{"formula": "diamond cubic Si", "sg": "Fd-3m, #227", "case": "S–Pt defect pair (S_{Si}–Pt_{Si}), charge +1, spin 1/2, about C1 symmetry, nucleus: Si with 3 Si at 2.34 to 2.37 Å and 1 Pt at 2.35 Å, 2.35 Å from the atom with the most spin", "xc": "HSE06", "remark": "rough, as it's sensitive to the k-mesh; the isotropic part lacks core polarization", "isotropic ²⁹Si hyperfine parameter A_iso [MHz]": -117, "axial spin-dipolar term b of the ²⁹Si A-tensor (A∥ = a_iso + 2b) [MHz]": -22.0}
{"formula": "beta-Si3N4", "case": "Ti–P defect pair (Ti_{Si}–P_{Si}), charge -2, spin 1/2, about C1 symmetry, nucleus: Si with 4 N at 1.68 to 1.75 Å, 3.1 Å from the atom with the most spin, the higher in isotropic coupling's size of 2 such", "xc": "r²SCAN on HSE06 geometries", "remark": "the isotropic part lacks core polarization", "isotropic ²⁹Si hyperfine parameter A_iso [MHz]": -36.9, "axial spin-dipolar term b of the ²⁹Si A-tensor (A∥ = a_iso + 2b) [MHz]": -1.68}
{"formula": "4H-SiC", "case": "Mo interstitial (Mo_{i}), 4H polytype, charge +2, spin 1, about Cs symmetry, nucleus: Si with 4 C at 1.88 to 1.89 Å, 3.66 Å from the atom with the most spin, mean of 2 alike", "xc": "PBEsol on HSE06 geometries", "remark": "the ground state is unsure; the isotropic part lacks core polarization", "isotropic ²⁹Si hyperfine parameter A_iso [MHz]": -5.54, "axial spin-dipolar term b of the ²⁹Si A-tensor (A∥ = a_iso + 2b) [MHz]": -0.73}